{"compound": "HfS3 (hafnium trisulphide)", "space_group": "No. 11", "method": "HSE06+D3", "electron effective mass [m_0]": 0.59}
{"compound": "ScO2 (scandium dioxide)", "space_group": "No. 12", "system": "-2.4% biaxial strain parallel to (001)", "method": "HSE12", "electron effective mass [m_0]": 1.42}